PBEsol gives ScPtLi2 (P4/mmm) (pressurized to 10 GPa) a lowest optical-branch frequency at the BZ center (negative for an imaginary mode) of 114.4 1/cm.

r²SCAN gives AlInNb2O8 (Cm) a formation energy from the elements of -2.8 eV per atom.

PBEsol predicts that NaInTe2 (P-4m2) has an elastic tensor component C11 of 44.48 GPa, an elastic tensor component C12 of 9.03 GPa, an elastic tensor component C13 of 18.71 GPa, an elastic tensor component C33 of 37.87 GPa and an elastic tensor component C44 of -0.36 GPa.

r²SCAN gives Bi2In2S3O3 (P1) an average volume per atom of 21 Å³/atom.

WC gives Cs3KPt2H4 (P-4m2) a conduction-band effective mass of 0.57 m₀.

rSCAN gives CsAcF4 (P4/mmm) a conduction-band effective mass of 0.53 m₀.

r2SCAN+rVV10 gives LaMnCoGe2 (I-4m2) a net spin moment of 1.0 Bohr magnetons per atom.

r²SCAN predicts that Ca2AgZn (P4/mmm) has a formation energy from the elements of -0.2 eV per atom.